Calculations on interstitial C in a stack of orthorhombic Hf0.5Zr0.5O2 between TiN(111) electrodes with 5.6 more O per nm² (1.4 Å from the electrode's outer plane at interface 1, 6.3×10¹³ per cm²) with DFT (r2SCAN) (remark: one site in one model; the defect moves or rebonds away from this site) yield a number of electrons transferred from the defect to the electrode (Bader) of -0.63, a distance from the C atom to its nearest bonded neighbour, Ti of 2.08 Å and a q<sub>B</sub>(C), the net Bader charge of -2.01 e.

Calculations on polar orthorhombic (Pca21) ZrO<sub>2</sub> with Ti on 25% of the cation sites (stress-free, one quasi-random Zr24Ti8O64 cell, single domain, axis 1 the long one and 3 along the polarization as counted from fluorite) with r²SCAN+rVV10 yield a clamped-ion C33 of 435 GPa.

Calculations on silica [#152] (α-quartz structure, in shear on (10-11) along [-12-10], other stresses relaxed) with DFT (PBEsol) (remark: the indices depend on the axes' setting, which may be turned 180° about c from the usual one) yield a shear force per unit deformed area at 1.4% shear strain of 0.75 GPa, a shear force per unit deformed area at 3.5% shear strain of 1.86 GPa, a shear force per unit deformed area at 7% shear strain of 3.67 GPa, a shear force per unit deformed area at 10.5% shear strain of 5.43 GPa, a shear force per unit deformed area at 14% shear strain of 7.16 GPa and a shear force per unit deformed area at 17.5% shear strain of 8.92 GPa.

Calculations on K incorporated on the Ga sublattice (K<sub>Ga</sub>) in hexagonal gallium nitride (charge -2, no free-carrier scattering, averaged over directions) with HSE06 (partly with r²SCAN force constants) + T-matrix and Boltzmann transport (remark: the same calculation in r2SCAN missed its lab check on dopants that give free carriers; the defect's scattering is probably a little low) yield a lattice thermal conductivity at 300 K for a defect concentration of 1 × 10¹⁷ cm⁻³ of 238 W m⁻¹ K⁻¹, a lattice component of the thermal conductivity at 300 K with 1 × 10¹⁸ defects per cm³ of 232 W m⁻¹ K⁻¹, a phonon thermal conductivity at 300 K and a defect density of 1 × 10¹⁹ cm⁻³ of 193 W m⁻¹ K⁻¹, a κ<sub>L</sub> at 300 K with 1 × 10²⁰ defects/cm³ of 98.2 W m⁻¹ K⁻¹ and a phonon heat conductivity for 1 × 10²¹ defects per cubic centimeter at 300 K of 31.8 W m⁻¹ K⁻¹.

With CCSD(T)//ωB97X-D3(BJ), we obtain for the gas-phase dissociative electron attachment e⁻ + SeMeCl → SeCl + CH3⁻ (remark: not checked against measurements) a thermochemical threshold E<sub>th</sub>(0 K) of 2.54 eV.

Calculations on the gas-phase ionizing electron–C<sub>2</sub>H<sub>5</sub>Cl collision yielding H + CH<sub>2</sub>ClCH<sub>2</sub>⁺ + 2e with the ion in a rearranged structure (parent molecule: chloroethane) with CCSD(T)//ωB97X-D3(BJ) yield a thermochemical threshold E<sub>th</sub>(0 K) of 11.98 eV.

Calculations on an extra Zn atom in silicon-rich hydrogenated amorphous silicon nitride (SiN:H) with 13% H (charge 0, mean over cells' lowest sites) with PBEsol on r²SCAN geometries (remark: not checked against measurements; the glass is a bond-switching model) yield a solution energy relative to bulk Zn of 1.05 eV and an E<sub>sol</sub> vs. isolated Zn atom of -0.53 eV.

Calculations on Al<sub>3</sub>Os<sub>2</sub> [#139] (0.2 at.% excess Os) with PBEsol + transition-state theory with r²SCAN vibrations (remark: the same calculation in r2SCAN missed its lab check on diffusion in compounds; uses lower magnetic states in which it wasn't relaxed; a lower path may exist) yield an E<sub>a</sub>(Al, ∥ c, 300 °C) for net transport, non-tracer of 3.96 eV, a log₁₀ of the c-axis Al diffusivity for net mass transport (not the tracer diffusivity) in cm²/s at 100 °C of -54.3, a log₁₀ of the c-axis Al diffusivity for net mass transport (not the tracer diffusivity) in cm²/s at 300 °C of -35.7 and a log₁₀ of the c-axis Al diffusivity for net mass transport (not the tracer diffusivity) in cm²/s at 400 °C of -30.5.